r²SCAN+rVV10 gives K$_3$Po$_3$Sn (space group No. 14) a formation energy per atom of -0.82 eV/atom. DFT (r2SCAN) gives ZrPtSi (space group Pnma) a net spin moment of 0.00 μB/atom. hybrid DFT (HSE06) predicts that HgZn3Te4 (space group Pmn21) has a calculated minimum direct band gap of 1.65 eV and a calculated band gap including spin-orbit coupling of 1.35 eV. DFT (r2SCAN) gives Heusler MnPd$_2$Sb (space group No. 225) a calculated E$_g$ of 0.00 eV. r²SCAN+rVV10 predicts that KRh6Ga4Te2 (space group P4/mmm) (remark: the magnetic order is undecided) has a net spin moment of 0.03 μB/atom. DFT (r2SCAN) gives Be$_4$C$_9$Ti$_9$ (space group No. 166) a bulk modulus K of 239 GPa. G0W0 with the Bethe-Salpeter equation (from r²SCAN) predicts that Ba$_3$CCsF$_4$N$_5$ (space group No. 67) has a calculated E$_g$^opt (G0W0+BSE) of 4.36 eV, a lowest direct exciton energy (G0W0+BSE) of 4.36 eV and a calculated electron–hole binding energy counted in the optical gap E$_{opt}$ of 1.26 eV. DFT (r2SCAN) gives K$_2$P$_7$Pd$_9$Zr$_3$ (space group No. 174) a volume per atom of 16.6 Å³ per atom. DFT-PBEsol gives NaSr$_2$Zn$_8$Zr$_2$ (space group No. 160) a calculated E$_g$ of 0.00 eV. DFT (r2SCAN) gives SrPd4Al (space group P4/mmm) a modulus of rigidity (G) of 43 GPa and a Young modulus of 113 GPa. r²SCAN+rVV10 gives AsOsSb (space group No. 31) a volumetric mass density of 11.20 g/cm³, an energy above the convex hull of competing phases of 21 meV/atom and an energy of cohesion of 4.97 eV/atom. r²SCAN+U gives Cs2K5Mo3O13 (space group P2/c) (remark: the magnetic order is undecided) a net spin moment of 0.04 μB/atom.